[DFT-HSE06] Sc3Pd2Ga3Si in P-62m, #189: bulk modulus = 109 GPa
[PET-MAD-S 1.6 (machine-learned potential)] Nb2Pt in I4/mcm, #140, at 6 GPa: lowest optical phonon at the zone centre (negative if imaginary) = 90.41 cm⁻¹
[DFT-PBEsol] ordered Ga2SeTe1.5S0.5 in P1, #1 (remark: doubtful): hole mass (harmonic mean over directions) = 0.711 m_e
[DFT-r2SCAN] Na2AgBi in Cmcm (remark: without LO-TO splitting): highest zone-center phonon frequency = 183 cm-1
[PBEsol+D3] ordered Mg0.2Zn0.8Se0.6Te0.4 in R3m, #160 (remark: doubtful: it includes the strain energy of another functional's geometry): formation energy = -0.47 eV/atom
[DFT-r2SCAN] β-Lu2Si2O7, at 8 GPa: lowest optical phonon at the zone centre (negative if imaginary) = 88.71 cm⁻¹, mean electronic relative permittivity = 3.134, long-wavelength refractive index (mean over directions) = 1.770; vs experiment: Lu2Si2O7 (C2/m): refractive index = 1.74 (Ce-doped)
[DFT-r2SCAN] KTe in Pbam, #55, -0.8% biaxial strain in the (001) plane: longest distance from Te to its first shell of neighbours = 2.853 Å, strain normal to the (001) plane = 0.354 %
[DFT-PBEsol] AsNbO4 in Cmc21, #36: volume = 13.0 Å³/atom